Calculated properties

a-Si₃N₄ with 4.3 NH₂/nm² and 4.3 NH/nm², reaction Hhfac → hfac* + H* (by O-H scission, opening one of the surface's Si-N bonds; Hhfac = hexafluoroacetylacetone (enol)), 1.16 nm² cell by HSE06-D3(BJ)//r2SCAN+rVV10 (remark: r2SCAN+rVV10 missed its lab check on barriers; its edge-sharing tetrahedra may be unusually reactive; one patch of a glass that a learned potential made; the slab has a lower form) -> activation energy from the adsorbed state 0.19 eV, ΔE‡ relative to the separated reactants -0.57 eV, max ΔE‡ from a minimum on the path 0.51 eV
a-HfO₂ with a surface OH coverage of 6.7 per nm², reaction HfCpCl3 → Hf(C5H5)Cl2* + Cl* (HfCpCl3 = trichloro(cyclopentadienyl)hafnium), 1.19 nm² cell by HSE06-D3(BJ)//r2SCAN+rVV10 (remark: r2SCAN+rVV10 missed its lab check on barriers; one patch of a glass that a learned potential made) -> activation energy from the adsorbed state 0.68 eV, ΔE‡ relative to the separated reactants -1.87 eV
H-terminated Si(001)-(2×1) apart from the reaction site, with one Ge atom in the nearest equivalent top-layer site not bonded to the reaction site, reaction Si2H6(g) → SiH3* + SiH3* (dissociative adsorption) at the two atoms of one dimer (bare Si and bare Si), 2.36 nm² cell by HSE06-D3(BJ)//r2SCAN+rVV10 with a ωB97M-V cluster correction (remark: r2SCAN+rVV10 missed its lab check on barriers) -> activation barrier relative to the adsorbed state 0.39 eV, ΔE_TS with reactants at infinite separation as reference -0.14 eV, reverse barrier height E_b,rev 2.65 eV, overall energy barrier (largest rise from any state to a later one) 0.39 eV
Si(100)-(2×1), with one NH2 and one H on each dimer, and every NH2 on the same side of the row, reaction C4H9S* → C4H8 + SH* at a full inhibitor layer of butanethiol (bound by BuSH + NH2* → C4H9S* + NH3; 3.4 per nm²), 1.18 nm² cell by rev-vdW-DF2//r2SCAN+rVV10 (remark: r2SCAN+rVV10 missed its lab check on layers' densities and losses) -> activation energy 2.39 eV, reaction energy with products adsorbed 0.75 eV, ΔE_rxn to the separated products 1.19 eV, energy required to desorb the gaseous product 0.44 eV
a-Al₂O₃ with a surface OH coverage of 7.2 per nm², reaction OH* + Hacac → acac* + H2O (Hacac = acetylacetone (enol)), 1.11 nm² cell by optB88-vdW//r2SCAN+rVV10 (remark: r2SCAN+rVV10 missed its lab check on barriers; one patch of a glass that a learned potential made; the slab has a lower form) -> activation energy from the adsorbed state 0.65 eV, ΔE‡ relative to the separated reactants -0.87 eV
(111) face of TiN with a complete NH adlayer in the bulk-continuation nitrogen sites, reaction N-H* + Hf(NMe2)4 → N-Hf(NMe2)3* + HNMe2 (Hf(NMe2)4 = tetrakis(dimethylamido)hafnium), 0.93 nm² cell by RPBE//r2SCAN+rVV10 (remark: r2SCAN+rVV10 missed its lab check on barriers; crowded by its periodic images) -> activation energy from the adsorbed state 1.83 eV, ΔE‡ relative to the separated reactants 2.65 eV
4H-SiC(0001) surface with one OH group bonded to each topmost Si, reaction Ru(tmm)(CO)3 → Ru(tmm)(CO)2* + CO (Ru(tmm)(CO)3 = tricarbonyl(trimethylenemethane)ruthenium), 0.98 nm² cell by ωB97M-V//r2SCAN+rVV10 (remark: r2SCAN+rVV10 missed its lab check on barriers; a higher saddle may lie on the way; on the hexagonally stacked one of this polytype's two terraces) -> activation energy from the adsorbed state 1.63 eV, ΔE‡ relative to the separated reactants 1.10 eV
bare Co(0001), reaction Ta(NMe2)5 → C10H29N5Ta* + H* (by C-H scission; Ta(NMe2)5 = pentakis(dimethylamido)tantalum), 0.84 nm² cell by rev-vdW-DF2//r2SCAN+rVV10 (remark: r2SCAN+rVV10 missed its lab check on barriers; crowded by its periodic images) -> activation energy from the adsorbed state 0.42 eV, ΔE‡ relative to the separated reactants -0.76 eV
clean Ge(001)-(2×1) apart from the reaction site, reaction BH* → B* + H* (decomposition of an adsorbed fragment; the group's H moves to a surface Ge atom that is two bonds from its site) bridging the two atoms of one dimer (Ge and Ge), 2.56 nm² cell by r2SCAN+rVV10 (remark: this method missed its lab check on barriers) -> activation barrier 1.90 eV, reverse barrier height E_b,rev 1.55 eV
amorphous SiO2 with 4.1 OH per nm², reaction O-H* + Ta(NMe2)5 → O-Ta(NMe2)4* + HNMe2 (Ta(NMe2)5 = pentakis(dimethylamido)tantalum), 1.45 nm² cell by rev-vdW-DF2//r2SCAN+rVV10 (remark: r2SCAN+rVV10 missed its lab check on barriers; a lower path may exist; one patch of a glass that a learned potential made; the slab has a lower form) -> activation energy from the adsorbed state 0.03 eV, ΔE‡ relative to the separated reactants -1.09 eV
AlN(101̄0) fully covered by NH₂ on the top Al sites and H on the top N sites, one per site, reaction N-AlMe(OiPr)* + NH3 → N-Al(NH2)(OiPr)* + CH4 (co-reactant's ligand exchange; following N-H* + AlMe2(OiPr) → N-AlMe(OiPr)* + CH4; the grafted Al is bonded to one N and one NH2 of the surface), 0.93 nm² cell by HSE06-D3(BJ)//r2SCAN+rVV10 (remark: r2SCAN+rVV10 missed its lab check on barriers; a lower path may exist) -> activation barrier relative to the adsorbed state 2.24 eV, ΔE_TS with reactants at infinite separation as reference 1.83 eV, reverse reaction barrier relative to the adsorbed product state 2.34 eV
amorphous-state HfOF₂, ligand transfer F* + AlCl(CH3)2 → CH3* + AlFCl(CH3), which hands CH3 to a top Hf atom (originally bonded to 6 F), 1.39 nm² cell by rev-vdW-DF2//r2SCAN+rVV10 (remark: r2SCAN+rVV10 missed its lab check on barriers; a higher saddle may lie on the way; a lower path may exist; one site of one small amorphous model; the barrier may be largely the molecule's release from another site) -> activation barrier relative to the adsorbed state 1.25 eV, saddle-point energy relative to the separated reactants -0.39 eV, activation energy of the reverse reaction, measured from the adsorbed products 1.35 eV, E_a,overall (largest rise from any state to a later one, incl. desorption) 2.16 eV